Calculated properties

r2SCAN, harmonic gives NaZnSb (P6<sub>3</sub>/mmc, No. 194) (element: Na) a 1D u<sub>rms</sub>(Na) at 298 K (r2SCAN) of 0.181 Å.